Computed values

| Crystal | System | Theory | Remark | Bond strength (BDE, 0 K) [eV] |
|---|---|---|---|---|
| gas-phase dissociation Fe(dmbd) → Fe + dmbd | dmbd: 2,3-dimethylbutadiene | CCSD(T)//ωB97X-D3(BJ) | not checked against measurements | 0.91 |